Simulation summary

Cu2Co2AsSb (P4mm) (+1.5% uniaxial strain along [110], other dimensions held) was studied in SevenNet-l3i5 (machine-learned potential), where its elastic strain energy equals 1.362 meV per atom and its uniaxial stress (tension positive) equals 1.947 GPa.
Li4AsH (I4_1/a) (-1.5% uniaxial strain along [001]) was studied in r2SCAN+D3(BJ)-ATM, where its elastic strain energy equals 0.701 meV per atom and its uniaxial stress (tension positive) equals -1.010 GPa.
GaInCu2O4 (P-3m1) (+2.4% biaxial strain in the (10-10) plane) was studied in r2SCAN+rVV10, where its elastic strain energy equals 13.86 meV per atom and its mean in-plane stress σ∥ (positive = tensile) equals 7.376 GPa.
Within PET-OMat-S (machine-learned potential), PtNi2 (I4/mmm) (-1.6% uniaxial strain along [110]) is found to have an elastic strain energy of 1.722 meV per atom and a uniaxial stress (tension positive) of -2.729 GPa.
Within r2SCAN meta-GGA, vacancy-ordered double perovskite PtCs2I6 (-2.4% biaxial strain in the (001) plane) is found to have an elastic strain energy of 3.026 meV per atom and a mean in-plane stress σ∥ (positive = tensile) of -0.492 GPa.
Within PBE+D3, AlGa2InSb4 (R3m) (+2% biaxial strain in the (11-20) plane, other dimensions held) is found to have an elastic strain energy of 8.675 meV per atom and a mean in-plane stress σ∥ (positive = tensile) of 2.093 GPa.
TiTa7C8 (Pmmm) (-0.8% biaxial strain in the (001) plane) was studied in PET-OMat-S (machine-learned potential), where its elastic strain energy equals 2.694 meV per atom and its mean in-plane stress σ∥ (positive = tensile) equals -4.912 GPa.
Within DFT (PBEsol), MoCrC2 (P63/mmc) (-1% biaxial strain in the (0001) plane) is found to have an elastic strain energy of 4.273 meV per atom and a mean in-plane stress σ∥ (positive = tensile) of -7.212 GPa.
Ga2InP2As (Imm2) (+2.4% uniaxial strain along [100]) was studied in DFT (PBE), where its elastic strain energy equals 4.190 meV per atom and its uniaxial stress (tension positive) equals 2.319 GPa.
Within MACE-MPA-0 (machine-learned potential), Cu8NiPt3 (Pmmm) (+1.5% uniaxial strain along [100], other dimensions held) is found to have an elastic strain energy of 1.728 meV per atom and a uniaxial stress (tension positive) of 2.828 GPa.
Within DFT (PBE), delafossite InCuO2 (R-3m) (+2% biaxial strain in the (0001) plane, other dimensions held) is found to have an elastic strain energy of 6.066 meV per atom.
Within PET-MAD-S 1.6 (machine-learned potential), ordered Sn0.5Ge0.5 (F222) (-2.4% biaxial strain in the (100) plane) is found to have an elastic strain energy of 9.846 meV per atom and a mean in-plane stress σ∥ (positive = tensile) of -2.847 GPa.